Computed values

Within DFT-LDA, the perovskite polymorph of SrZrO3 ((111) film at +2% biaxial strain, space group P21/c, pseudocubic axes a ≤ b ≤ c) (remark: the same calculation in r2SCAN+rVV10 missed its lab check; r2SCAN+rVV10 missed a lab check of how strain shifts anatase's soft mode) is found to have a wavenumber of the soft transverse optical phonon polarised along a of 143 cm⁻¹, a soft TO mode frequency for E ∥ b of 143 cm⁻¹, a soft-mode frequency along the c axis of 112 cm⁻¹, a proportion of the ionic dielectric response along a arising from the soft phonon of 0.12, a relative contribution of the soft mode to the lattice dielectric constant along b of 0.12 and a ratio of the soft-mode dielectric strength to the ionic permittivity along c of 0.32.
The reaction N-H* + Mo(cht)(CO)3 → N-Mo(CO)3(cht·H)* (Mo(cht)(CO)3 = tricarbonyl(cycloheptatriene)molybdenum) on amorphous Si3N4 with 4.3 NH2 and 4.3 NH per nm² (1.16 nm² cell) was studied in ωB97M-V//r²SCAN+rVV10 (remark: not checked against measurements; its edge-sharing tetrahedra may be unusually reactive; one patch of a glass that a learned potential made; the slab has a lower form), where its ΔE_rxn (separated reactants → adsorbed products) equals 0.32 eV.
Within HSE, the Nb-on-W substitutional defect in suspended monolayer 2H-WSe2 subjected to 4% equibiaxial tension (remark: a lower bound, as the guest's own compounds aren't counted; not checked against measurements) is found to have a neutral defect formation energy (W-rich, Nb from bcc Nb) of -1.26 eV and a neutral defect formation energy (Se-rich, Nb from bcc Nb) of -3.06 eV.
An O atom (bonded to 2 In and 1 Ga at 1.82 to 2.22 Å) in low-density amorphous InGaZnO4 (4.75 g/cm³) (defect-free, quenched sample 4) was studied in r²SCAN with semicore states (remark: such values missed their lab check; a learned potential made the glass; the sign means little, as η is near 1), where its electric quadrupole coupling constant C_Q of the O-17 nucleus equals 3.38 MHz.
An O atom (bonded to 4 In; 3.37 Å from the defect) at interstitial H (charge +1; as a hydroxyl; nearest metals In at 2.6 Å, In at 2.7 Å, In at 2.8 Å, In at 2.9 Å and In at 3.0 Å) in a-In-Ga-O (cation ratio In:Ga = 3:1) was studied in r²SCAN (remark: such values missed their lab check; a learned potential made the glass; includes a lasting rearrangement of the glass), where its electric quadrupole coupling constant C_Q of the O-17 nucleus equals -1.94 MHz and its asymmetry parameter of the nuclear quadrupole interaction equals 0.43.
Se-substitutional Sn in freestanding ML 1T-PtSe2 was studied in HSE (remark: a hybrid suits the metal reservoir poorly; a lower bound, as the guest's own compounds aren't counted; not checked against measurements), where its neutral-state formation energy at Pt-rich chemical potentials, with alpha-phase tin as the Sn source equals 0.84 eV and its neutral-state formation energy at Se-rich chemical potentials, with alpha-phase tin as the Sn source equals 1.62 eV.
Within harmonic transition-state theory on r²SCAN+rVV10//rev-vdW-DF2, the reaction Ru(Me-amd)(CO)* → Ru(Me-amd)* + CO* on Ru(10-11) (Me-amd: N,N'-dimethylacetamidinate) (remark: the same calculation in rev-vdW-DF2 missed its lab check on barriers; close to its periodic image, so may depend on the cell's size) is found to have a base-10 logarithm of the forward reaction rate constant in s⁻¹ at 200 °C of 7.3, a base-10 logarithm of the forward reaction rate constant in s⁻¹ at 300 °C of 8.3 and a base-10 logarithm of the forward reaction rate constant in s⁻¹ at 400 °C of 9.1.
the reaction Mo((CH3)3CN)2(N(CH3)2)2* + O* → Mo(CH3C(CH2)(CH3)N)((CH3)3CN)(N(CH3)2)2* + OH* on Mo(110) precovered with 4.6 O per nm² (1.75 nm² cell) was studied in rev-vdW-DF2 (remark: this method missed its lab check on clean surfaces' barriers; the clean surface's cell may differ in width), where its TS energy shift, covered minus clean surface, gas-referenced equals 1.09 eV.
cyclo[CH2CH2CH2CH2CH2CH2]/MoSi2(10-11) (hexagonal, Si termination) was studied in detailed balance with unit sticking on optB88-vdW//rev-vdW-DF2 (remark: the same calculation in rev-vdW-DF2 missed its lab check on binding energies), where its log10 of the thermal desorption rate constant k_des in s⁻¹ at 200 °C equals 9.4, its log10 of the thermal desorption rate constant k_des in s⁻¹ at 300 °C equals 10.3 and its log10 of the thermal desorption rate constant k_des in s⁻¹ at 400 °C equals 11.0.
Hf(NEtMe)4 adsorbed on hydroxylated bixbyite Y2O3(111), with 3.1 bridging OH per nm² (coverage 0.52 per nm², intact) was studied in RPBE-D3//r²SCAN+rVV10 (remark: not checked against measurements; at best metastable, as a reacted form is lower in r2SCAN+rVV10; a bond of the surface opens), where its adsorption energy (negative if bound) equals -1.73 eV.
Within optB88-vdW//rev-vdW-DF2, RhI2 adsorbed on Si-terminated MnP-type RhSi(011) (axes b < a < c) (remark: the same calculation in rev-vdW-DF2 missed its lab check) is found to have a formation energy with Rh(s), HI(g) and H2(g) as reference states of -3.15 eV.
Within HSE06 ΔSCF on r²SCAN+rVV10 geometries, a C atom (in C8H11O2Si; bonded to 2 C and Si) of reacted SiPh(OMe)3 (split into C8H11O2Si (on O) and CH3O (on Si)) on dried a-SiO2 with strained, exposed Si atoms and 1.4 free OH groups per nm² (coverage 0.69 per nm²) (remark: its lab check passed, but had no case like this; one small patch, and a learned potential made the glass; the surface is metastable, as it has a lower form; other products may be lower) is found to have an E_B(C 1s) (adsorbate-free surface E_vac = 0, calibrated to one experimental line) of 289.12 eV.
An Al atom (bonded to 3 Cl, and to 3 O of the surface) of intact adsorbed AlCl3 on OH-covered 4H-SiC (0001) face (one OH per topmost silicon atom) (coverage 1.02 per nm²) was studied in HSE06 ΔSCF on r²SCAN+rVV10 geometries (remark: not checked against measurements; an idealized termination), where its Al 2p3/2 chemical shift referenced to the aluminum atom bonded to 3 Cl in the free AlCl3 molecule equals -2.89 eV.
Within HSE06 on r²SCAN geometries, an O atom (neighbours Ga at 1.93 Å (which has 4 O), Ga at 1.96 Å (3 O), Zn at 2.20 Å (5 O), In at 2.29 Å (6 O); 2.67 Å from the defect) at an O vacancy (charge +1; the missing O was bonded to 1 In, 1 Ga and 1 Zn; nearest metals Ga at 1.9 Å, Zn at 2.0 Å, In at 2.9 Å, Ga at 3.1 Å and Ga at 3.2 Å) in amorphous In-Ga-Zn oxide (In:Ga:Zn = 1:2:1) (remark: a learned potential made the glass; this form is never the stable one in HSE06) is found to have a s-orbital spin population in the atom's PAW sphere of 0.006 electrons and a p-projected spin density integrated over the atomic PAW sphere of 0.062 electrons.
Within GGA-PBEsol, VNbP in #62 (r2SCAN structure, axes b < a < c) is found to have a Sharvin conductance per unit area through the (001) plane of 0.579 ×10¹⁵ S/m², a Sharvin conductance per unit area through the (100) plane of 0.747 ×10¹⁵ S/m², a Sharvin conductance per unit area through the (010) plane of 0.606 ×10¹⁵ S/m², a Sharvin conductance per unit area through the (110) plane of 0.648 ×10¹⁵ S/m², a Sharvin conductance per unit area through the (101) plane of 0.686 ×10¹⁵ S/m² and a Sharvin conductance per unit area through the (011) plane of 0.602 ×10¹⁵ S/m².
Within r²SCAN-D4/SMD//B3LYP-D4, the aqueous cleavage of the Sn-O bond of Sn(OH)3-OGa(OH)2(H2O) (a cluster model of an oxide of In, Ga, Zn or Sn, such as IGZO or ITO) by H3PO4 (3 further explicit waters, etchant at 1 mol/L, a path on which the metal first binds the new group) (remark: this method missed its lab check; rough, as its top isn't a saddle; the metal has fewer neighbors than in many solids, so may react far more easily than its film; the metal may hold too few waters; ωB97M-V's barriers on metals are below measured ones; forms with a further bridge, which can be much lower, were left out) is found to have a Gibbs free energy barrier at 25 °C (largest rise from the reactants or any preceding minimum) of 56.9 kJ mol⁻¹ and a log₁₀(k_TST/s⁻¹) per bond (25 °C, [etchant] = 1 M) of 2.8.
Within ωB97M-V//ωB97X-D3(BJ), the dissociation of gaseous PH(OH) into PH and OH (remark: not checked against measurements) is found to have a bond strength (BDE, 0 K) of 3.86 eV.
Within ωB97M-V//ωB97X-D3(BJ), the gas-phase dissociation S2F2⁺ → SF⁺ + SF (parent molecule: disulfur difluoride) (remark: not checked against measurements) is found to have an energy change on dissociation at 0 K of 3.23 eV.
Within harmonic transition-state theory on optB88-vdW//rev-vdW-DF2, the reaction Hf(Cp)* → Hf(cyclo[CCHCHCHCH])* + H* on Si-terminated HfSi(210) (axes b < c < a) (remark: the same calculation in rev-vdW-DF2 missed its lab check on barriers) is found to have a base-10 logarithm of the forward reaction rate constant in s⁻¹ at 200 °C of 3.3, a base-10 logarithm of the forward reaction rate constant in s⁻¹ at 300 °C of 4.9, a base-10 logarithm of the forward reaction rate constant in s⁻¹ at 400 °C of 6.0 and a log10 k_b (s⁻¹ per site, unit coverages) at 300 °C of 8.1.
One CO2 molecule in carbon-bridged OSG (SiCOH) with bridging CH2:O = 1:3 (model Si32C16O48H32) (at one cell's lowest site, centred 2.7 Å from the nearest atom of the undisturbed glass, closest contact O to H 2.53 Å, at rest) was studied in r²SCAN+rVV10 (remark: the glass is a bond-switching model), where its net charge of the molecule from Bader analysis equals -0.01 e, its length of the molecule's longest bond equals 1.170 Å, its Δr_max of the host atoms equals 0.16 Å and its strain energy stored in the glass equals 0.01 eV.
Within B2GP-PLYP-D3(BJ)//ωB97X-D3(BJ), the Ti + O dissociation channel of the isolated TiO molecule (remark: not checked against measurements; a ground state's spin is unsure) is found to have a bond strength (BDE, 0 K) of 6.85 eV.
Within HSE, Pca21-phase Hf0.5Zr0.5O2 doped with 3.12% La and 3.12% Al (cation-site basis) and containing 1.56% compensating O vacancies (O-site basis) (stress-free, one quasi-random Hf15Zr15LaAlO63 cell, single domain, axis 1 the long one and 3 along the polarization as counted from fluorite) (remark: not checked against measurements) is found to have a piezoelectric coefficient e33 of -1.38 C m⁻², a piezoelectric coefficient e31 of -1.67 C m⁻², a piezoelectric coefficient e32 of -1.64 C m⁻², a piezoelectric coefficient e15 of -0.26 C m⁻² and a piezoelectric coefficient e24 of 0.48 C m⁻².
Within B2GP-PLYP-D3(BJ)//ωB97X-D3(BJ), the gas-phase dissociative electron attachment e⁻ + MoCl4(OEt) → MoCl4 + OEt⁻ (remark: not checked against measurements) is found to have a 0 K thermochemical threshold energy of 0.95 eV.
Within GGA-PBEsol, the band of the Ge-H stretch of GeH bonded to two Ge (one mode per cell) at the reacting site after the step GeH3* → GeH* + H2(g) (at two bonded surface atoms (Ge-GeH3 and Ge-H)) on (110)-oriented germanium with hydrogen surface termination outside the reaction site (1.4 nm² cell) (remark: the product may have lower forms) is found to have a harmonic frequency ω of 1810 cm⁻¹.